Calculated properties

A surface N atom (bonded to 2 Si, and to C of the adsorbate; 0.4 Å below the adsorbate-free surface's top heavy atom) beside intact adsorbed acetylacetone (enol) on clean β-Si3N4(0001) surface (surface coverage 0.67 nm⁻²) was studied in r2SCAN on r2SCAN+rVV10 geometries (remark: the surface is metastable, as it has a lower form; at best metastable, as a reacted form is lower), where its Q_Bader of N (ground state) equals -1.91 e and its N Bader charge (core-hole state, incl. hole charge) equals -1.53 e.
An N atom (in C10H24MoN3; bonded to C and Mo; accepting an H bond from O; one of 2 alike) of the adsorbed product of the step O-H* + Mo(NtBu)2(NMe2)2 → O-Mo(NtBu)2(NMe2)* + HNMe2 on (101) face of alpha-cristobalite SiO2 carrying 4.9 hydroxyls per square nanometre as single silanols (surface coverage 0.61 nm⁻²) was studied in r2SCAN on r2SCAN+rVV10 geometries (remark: the product may have lower forms), where its Q_Bader of N (ground state) equals -1.14 e, its N Bader charge (core-hole state, incl. hole charge) equals -1.08 e and its Bader electron gain ΔN of the adsorbate in response to core ionization (overestimates the transferred charge) equals 0.18.
Within DFT (r2SCAN), the O_N-Vac_N complex in AlN (charge 0, atom: N with 4 Al at 1.88 to 1.93 Å, 3.0 Å from the defect) is found to have a QTAIM atomic charge of N in the ground state of -2.40 e and a Bader charge difference Δq of N (defective minus pristine crystal) of 0.00 e.
Within r2SCAN on r2SCAN+rVV10 geometries, an N atom (bonded to 2 C and Zr, and to Mo of the surface) of intact adsorbed Zr(NMe2)4 on 0.5 ML O(3-fold hollow)/Mo(110)-(2×1) (surface coverage 0.89 nm⁻²) (remark: partly dissociated, with a bond stretched by over 18%) is found to have a Q_Bader of N (ground state) of -1.25 e, a N Bader charge (core-hole state, incl. hole charge) of -1.20 e and a Bader electron gain ΔN of the adsorbate in response to core ionization (overestimates the transferred charge) of 0.49.
Within r2SCAN on r2SCAN+rVV10 geometries, an N atom (bonded to H and 2 C) of intact adsorbed imidazole on Ru(0001)-(2×2) with 0.25 ML of O in hcp sites (surface coverage 0.99 nm⁻²) is found to have a Q_Bader of N (ground state) of -1.33 e.
Within DFT (r2SCAN), B on Ga's site next to a vacancy of Ga in wurtzite GaN in P63mc (charge -3) is found to have a Bader effective charge of an individual N atom at a distance of 1.1 Å from the defect center of -1.80 e, a mean Bader charge on 2 N atoms at 2.3 Å from the defect centre of -1.71 e, a mean Bader charge on 4 Ga atoms at 2.6 Å from the defect centre of 1.60 e, a mean Bader charge on 2 N atoms at 2.7 Å from the defect centre of -1.58 e, a Bader effective charge of an individual N atom at a distance of 3.2 Å from the defect center of -1.70 e and a mean Bader charge on 3 Ga atoms at 3.5 Å from the defect centre of 1.60 e.
Within r2SCAN on r2SCAN+rVV10 geometries, an N atom (in C7H12HfNO; bonded to 2 C and Hf, and to Hf of the surface) of the adsorbed product of the step O-Hf(C5H5)(NMe2)2* + H2O → O-Hf(C5H5)(NMe2)(OH)* + HNMe2 (earlier: HfCp(NMe2)3 binds at O-H and loses NMe2 as HNMe2) on OH-terminated m-HfO2(-111) (terminal OH: 2.3 nm⁻², bridging OH: 2.3 nm⁻²) (surface coverage 0.76 nm⁻²) (remark: the product may have lower forms) is found to have a Q_Bader of N (ground state) of -1.29 e, a N Bader charge (core-hole state, incl. hole charge) of -1.21 e and a Bader electron gain ΔN of the adsorbate in response to core ionization (overestimates the transferred charge) of 0.21.
Within r2SCAN on r2SCAN+rVV10 geometries, an N atom (bonded to H and 2 C, and to Si of the surface) of intact adsorbed HNEtMe on bare Si(100) in the p(2×2) buckled-dimer reconstruction (surface coverage 0.85 nm⁻²) is found to have a Q_Bader of N (ground state) of -1.37 e, a N Bader charge (core-hole state, incl. hole charge) of -1.34 e and a Bader electron gain ΔN of the adsorbate in response to core ionization (overestimates the transferred charge) of 0.24.